Calculated properties

Formula & Case & Functional & Remark & Activation energy of the reaction from the adsorbed state, from the local Arrhenius slope at 400 °C [eV] & log10 k$_{fwd}$ (k$_{fwd}$ in s⁻¹, adsorbed reactant) at 400 °C & log10(k_−1/s⁻¹) for the reverse step at 400 °C & k$_{B}$ T² d ln k$_{des}$/dT for the gaseous product at 400 °C [eV] & log10 of the first-order rate constant for desorption of the gaseous product in s⁻¹ at 400 °C & log10 of the reaction probability at 400 °C \\
\hline
a-SiO$_{2}$ slab with 4.1 surface OH per nm² & reaction O-H* + MoO2Cl2 → O-MoO2Cl* + HCl at a full inhibitor layer of HCOOH (bound by HCOOH + OH* → CHO2* + H2O; 4.1 per nm²), less one molecule per cell,, 10 Pa gas pressure, 1.45 nm² cell & transition-state theory on HSE06-D3(BJ)//r²SCAN+rVV10 & not checked against measurements; one patch of a glass that a learned potential made; the slab has a lower form; with estimated vibrations & 1.50 & 2.0 & 8.7 & 0.42 & 12.6 & -7.7 \\